Computed values

Compound; System; Method; Remark; Isotropic ²⁷Al hyperfine coupling a [MHz]; Axial ²⁷Al hyperfine coupling b (A∥ = a + 2b) [MHz]
corundum (aluminum oxide); V_Al–Ca_Al complex, charge -3, spin 1/2, about C1 symmetry, nucleus: Al with 6 O at 1.79 to 1.99 Å, 1.79 Å from the atom with the most spin; HSE06; the isotropic part lacks core polarization; -18.7; 1.54
aluminum nitride (AlN); Ti_Al center, charge 0, spin 1/2, about Cs symmetry, nucleus: Al with 4 N at 1.87 to 1.90 Å, 3.13 Å from the atom with the most spin, mean of 2 alike; PBEsol on HSE06 geometries; the isotropic part lacks core polarization; 12.8; 1.05